DFT results

[DFT (PBEsol)] CoNiAgCu (Pmm2), Pd substituting for Ag, 1 in 8: DOS within ~0.4 eV of E_F = 1.109 states/eV per atom, spin polarization ratio near the Fermi energy = -64.69 %, total magnetic moment per cell = 17.06 μB, largest local spin magnetic moment μ_spin = 1.750 μB
[hybrid DFT (HSE06)] trigonal Zr₃PtPd₂Al₃ (P31m), point defect Cu(Pd), 1/6 substitution: DOS within ~0.4 eV of E_F = 0.533 states/eV per atom
[r2SCAN+rVV10] CdI2-type ZrTe₂ (remark: doubtful): DOS within ~0.4 eV of E_F = 0.237 states/eV per atom
[DFT (r2SCAN)] TiTa5Al2C4 (P-3m1), Zr substituting for Ta (site 2 of 3), 1 in 20: DOS within ~0.4 eV of E_F = 0.262 states/eV per atom